First-principles data

Fe3CoPdNi in Amm2, (010) surface, 3.7 Å film; GGA-PBEsol; net moment 1.96 μB/atom
Sn2SeS3, atomically thin sheet; HSE06 hybrid DFT; calculated band gap 1.97 eV
MgZn3O4 in P3m1, (11-20) surface, 8.1 Å film; rigid-ion Morse (force field); surface energy 1.27 J/m2
Hf2Si3C5 in P3m1; HSE06@PBE; calculated widest gap near the Fermi level 2.042 eV; calculated gap between filled and empty levels 2.042 eV
(010)-oriented InGaAl2N4 surface in Cm, film thickness 4.8 Å; PBE+D3(BJ); ionization energy 5.27 eV
BN in P-6m2, sheet, 1 layer; GLLB-SC (remark: doubtful); mean electron mass 1.30 m_e
FeNiB in Ima2; GGA-PBEsol; density of states within about 0.2 eV of the Fermi level 0.789 states/eV per atom; spin polarisation near the Fermi level -37.49 %; largest spin moment on one atom 1.863 μB
CdO, (110) slab, ~14 Å thick, outermost Cd replaced by Mg; DFT-LDA; ionization energy 5.44 eV
(10-10)-oriented AgCu2 surface in P-3m1, film thickness 9.3 Å; r2SCAN meta-GGA; work function 4.48 eV
Li4Na2HgPb in P4/mmm; GGA-PBEsol; volume 20.5 Å³/atom
(110)-oriented cubic CdSe surface in F-43m, film thickness 6.4 Å; PBE+D3(BJ) (remark: doubtful: it includes the strain energy of another functional's geometry); surface energy 0.48 J/m2
Al; PET-OMat-S (machine-learned potential); bulk modulus 76 GPa; vs expt.: bulk modulus = 75.5 GPa (293 K)
Sb2S2Te in Cm; PET-OMat-S+D3(BJ) (machine-learned potential); volume 26.1 Å³/atom
(11-20)-oriented SrAlSi surface in P-6m2, film thickness 4.2 Å; GGA-PBEsol (remark: doubtful); density of states within about 0.2 eV of the Fermi level 1.145 states/eV per atom
TaWS3Se in P3m1, neutral Se vacancy, 24-atom cell, from the pure elements; PBE+D3(BJ); defect formation energy 3.23 eV
clinopyroxene MgGeO3 in C2/c; GGA-PBEsol; shortest distance between two atoms 1.714 Å